DFT results

| Crystal | Symmetry | Functional | Remark | Highest zone-center phonon [cm⁻¹] |
|---|---|---|---|---|
| orthorhombic manganese boride (MnB4) | Pnnm, orthorhombic | DFT (PBEsol) | without LO-TO splitting | 967 |